Calculated properties

formula & space group & case & method & result \\
\hline
zinc-blende MgTe & - & -3% (111) biaxial strain, out-of-plane dimension fixed & DFT-LDA & E(ε) − E(0) 17.51 meV per atom; ⟨σ$_∥$⟩ (tension positive) -3.002 GPa \\
trigonal ordered W$_{0.5}$Mo$_{0.5}$S$_{1.5}$Se$_{0.5}$ & P3m1, no. 156 & [0001] axis strained uniaxially by +1.2% & DFT-LDA & E(ε) − E(0) 0.208 meV per atom; uniaxial stress σ (positive in tension) 0.593 GPa \\